Simulation summary

1. WF6/amorphous SiO2 adsorption system, dried surface with strained, exposed silicon and 1.4 free OH per nm², coverage 0.69 per nm², intact: r²SCAN+rVV10 (remark: one small patch, and a learned potential made the glass; the surface is metastable, as it has a lower form; at best metastable, as a reacted form is lower in r2SCAN+rVV10) shortest nonbonded distance from adsorbate W to surface O 3.57 Å, largest change in W-F bond length on adsorption 0.008 Å